intermetallic Au<sub>2</sub>AgIn<sub>2</sub>Sn in P-4m2
functional: HSE
volume: 23 Å3/atom

Hf<sub>2</sub>ZrGeO<sub>8</sub> in I-4
functional: PBEsol0
volume: 11 Å3/atom

intermetallic AuSn in P6/mmm, in the CuSn lattice
functional: vdW-DF2
remark: doubtful
D(E) averaged from about 0.2 eV below to about 0.2 eV above E<sub>F</sub>: 0.459 states/eV per atom

Hf<sub>3</sub>VCN<sub>3</sub> in Pmmm
functional: r²SCAN
spin polarization ratio near the Fermi energy: 23.23 %

sodium lanthanum silver iodide (Na<sub>2</sub>LaAgI<sub>6</sub>) in P-3m1
functional: r²SCAN
average high-frequency dielectric constant: 2.660
orientationally averaged refractive index in the long-wavelength limit: 1.631
Δn (n<sub>e</sub> − n<sub>o</sub>): 0.097

intermetallic Lu<sub>2</sub>RuNi<sub>3</sub> in R-3m, ε<sub>biax</sub> = -2.4% in the (10-10) plane
functional: WC
volume: 14 Å3/atom

calcium tin selenide (CaSn<sub>2</sub>Se<sub>3</sub>) in I4/mmm
functional: HSE
volume: 27 Å3/atom

1T-TiTe<sub>2</sub> in P-3m1, +1% uniaxial strain parallel to [1-100]
functional: HSE06+D3(BJ)
remark: without LO-TO splitting
highest Γ-point phonon frequency: 312 cm-1

rubidium lutetium scandium sulfide (Rb<sub>2</sub>LuScS<sub>4</sub>) in P2/m
functional: r²SCAN
volume: 25 Å3/atom

AgScSO<sub>5</sub> in C2/c
functional: r²SCAN
static dielectric constant ε<sub>0</sub>: 16

intermetallic TiPdZn<sub>2</sub> in F-43m
functional: PET-MAD-S 1.6 (machine-learned potential)
G<sub>Hill</sub>: 39.19 GPa
E<sub>VRH</sub>: 107.0 GPa
C11: 152.1 GPa
C12: 122.9 GPa
C44: 73.99 GPa
Poisson's ratio from the Hill-averaged bulk and shear moduli: 0.365

molybdenum silicide (MoSi<sub>2</sub>) in P4/mmm, in the MoAl<sub>2</sub> lattice
functional: r2SCAN+SOC
D(E) averaged from about 0.2 eV below to about 0.2 eV above E<sub>F</sub>: 0.585 states/eV per atom

Cd<sub>5</sub>STe<sub>4</sub> in I-4
functional: Stillinger-Weber (force field)
remark: without LO-TO splitting
highest Γ-point phonon frequency: 335 cm-1

intermetallic AgCuZn<sub>2</sub> in Pmm2
functional: GGA-PBEsol
calculated band gap: 0.0 eV

Li<sub>7</sub>O<sub>2</sub>Cl<sub>3</sub> in I4/mmm
functional: HSE06+BSE
binding energy of the lowest Q = 0 exciton: 0.798 eV
lowest optically allowed excitonic transition energy: 6.081 eV
index of refraction at 589 nm (excitons included): 1.852

Sb<sub>2</sub>OSe<sub>2</sub> in Cmc2<sub>1</sub>
functional: GGA-PBEsol
volume: 23 Å3/atom

PbZn<sub>3</sub>Se<sub>2</sub>Te<sub>2</sub> in R3m
functional: PET-OMat-S (machine-learned potential)
volume: 30 Å3/atom

Al<sub>5</sub>P<sub>3</sub>AsSb in R3m
functional: r²SCAN
calculated band gap: 0.4 eV

CsRbSn2Br6 in R32
functional: r²SCAN
volume: 39 Å3/atom

La<sub>2</sub>SeS<sub>3</sub> in Imm2
functional: HISS+SOC
remark: doubtful: it includes the strain energy of another functional's geometry
ΔE<sub>mix</sub> vs. Immm LaSe<sub>2</sub> and Immm LaS<sub>2</sub>: -16.96 meV atom⁻¹

Ni3Pd in Fmmm
functional: PET-OMat-S (machine-learned potential)
volume: 12 Å3/atom

sodium iridium fluoride (NaIrF<sub>6</sub>) in R-3
functional: optB88-vdW
net magnetic moment μ: 0.2 μ_B/atom

scandium indium aluminum nitride (ScIn<sub>2</sub>AlN<sub>4</sub>) in Cmmm
functional: TASK
calculated minimum direct band gap: 1.978 eV

SnMoS2Se2 in P3m1
functional: r2SCAN+rVV10
remark: without LO-TO splitting
highest Γ-point phonon frequency: 366 cm-1